[ωB97M-V/SMD//B3LYP-D4 with no outer waters] [PtCl5(H2O)]- in aqueous media, octahedral coordination, spin singlet: lowest Wiberg bond order from Pt to Cl = 0.47, highest Wiberg bond order from Pt to Cl = 0.64, Wiberg bond order from Pt to water = 0.26